Calculated properties

the reaction Ru(C2H5)Cp(CO)2* + O* → Ru(CH3CH)Cp(CO)2* + OH* on Ru(10-15) | rev-vdW-DF2 (remark: this method puts whole depositions too far uphill) | reaction energy at infinite separation of the adsorbed species: -0.25 eV
clean Mo(110) surface, reaction MoO2Cl2 → MoOCl2* + O* at a full inhibitor layer of pyrrole (bound by pyrrole → C4H4N* + ½ H2; 4.6 per nm²), 1.54 nm² supercell | rev-vdW-DF2//r2SCAN+rVV10 (remark: not checked against measurements; includes a rearrangement of the surface; the inhibitors move aside, over an unknown barrier) | adsorbed-product state energy with respect to the isolated reactants: -1.52 eV